## a-Si0.6Pr0.4O1.8/GaN interface
r²SCAN with hybrid band edges results
remark: a learned potential made the glass; 4f levels left out
hole barrier: 1.194 eV

## amorphous B0.7Ge0.3O1.65 on GaN
r²SCAN with hybrid band edges results
remark: a learned potential made the glass
hole barrier: 2.783 eV

## crystalline Hf3TaN4 on amorphous ZrO2 with 4.5 O/nm² between them
r²SCAN with HSE06 band edges results
remark: a learned potential made the glass; doubtful
hole barrier: 3.914 eV

## a-Al0.7Zr0.3O1.65/GaN interface
r²SCAN with hybrid band edges results
remark: a learned potential made the glass
hole barrier: 1.457 eV

## crystalline Pt3Ti–a-HfSiO4 interface, with 4.5 O/nm² at the interface
r²SCAN with HSE06 band edges results
remark: a learned potential made the glass; doubtful
hole barrier: 3.235 eV

## NbSi3–a-HfO2 interface
r²SCAN with HSE06 band edges results
remark: a learned potential made the glass; doubtful
hole barrier: 4.183 eV

## amorphous Ca2La2O5 on 4H-SiC
r²SCAN with hybrid band edges results
remark: a learned potential made the glass
hole barrier: 2.055 eV

## a-La0.8Mg0.2O1.4/4H-SiC interface
r²SCAN with hybrid band edges results
remark: a learned potential made the glass
hole barrier: 2.025 eV

## a-Ti0.7Si0.3O1.22N0.52/4H-SiC interface
r²SCAN with hybrid band edges results
remark: a learned potential made the glass
hole barrier: 1.115 eV

## TaS2/1L BiOCl junction
r²SCAN+rVV10 with HSE06 band edges results
remark: this method failed a lab check: a barrier's change between two contacts, against spectra
hole barrier: 2.155 eV

## crystalline MoW on amorphous HfO2
r²SCAN with HSE06 band edges results
remark: a learned potential made the glass; doubtful
hole barrier: 3.948 eV

## crystalline W3ZrN4 on amorphous Al2O3 with 7 O/nm² between them
r²SCAN with HSE06 band edges results
remark: a learned potential made the glass; doubtful
hole barrier: 2.903 eV

## a-Al0.7Si0.3N1.1/4H-SiC interface
r²SCAN with hybrid band edges results
remark: a learned potential made the glass
hole barrier: 0.185 eV

## crystalline Ru3Nb on amorphous Al2O3 with 7 O/nm² between them
r²SCAN with HSE06 band edges results
remark: a learned potential made the glass; doubtful
hole barrier: 3.254 eV

## bcc Nb (110)/orthorhombic CsPbBr3 (010)
r²SCAN+rVV10 with HSE06 band edges results
remark: this method failed a lab check: a barrier's change between two metals on one substrate
hole barrier: 0.85 eV

## crystalline Pd3Ru–a-Al2O3 interface, with 4.5 O/nm² at the interface
r²SCAN with HSE06 band edges results
remark: a learned potential made the glass; doubtful
hole barrier: 2.33 eV

## a-Al0.8Zr0.2O1.6/GaN interface
r²SCAN with hybrid band edges results
remark: a learned potential made the glass
hole barrier: 1.228 eV

## crystalline Ti3Nb–a-HfO2 interface, with 7 O/nm² at the interface
r²SCAN with HSE06 band edges results
remark: a learned potential made the glass; doubtful
hole barrier: 4.176 eV

## a-Ti0.6Tb0.4O1.8/GaN interface
r²SCAN with hybrid band edges results
remark: a learned potential made the glass; 4f levels left out
hole barrier: 0.942 eV

## crystalline ZrN–a-ZrO2 interface, with 2 O/nm² at the interface
r²SCAN with HSE06 band edges results
remark: a learned potential made the glass; doubtful
hole barrier: 4.09 eV

## amorphous GaLaO3 on 4H-SiC
r²SCAN with hybrid band edges results
remark: a learned potential made the glass
hole barrier: 2.045 eV

## tetragonal TiAl3 (001)/cubic PbS (100)
r²SCAN+rVV10 with HSE06 band edges results
remark: this method failed a lab check: a barrier's change between two metals on one substrate
hole barrier: 0.37 eV

## amorphous Ta0.6Ti0.4O2.3 on 4H-SiC
r²SCAN with hybrid band edges results
remark: a learned potential made the glass
hole barrier: 2.162 eV

## Pt3In–a-ZrO2 interface
r²SCAN with HSE06 band edges results
remark: a learned potential made the glass; doubtful
hole barrier: 3.145 eV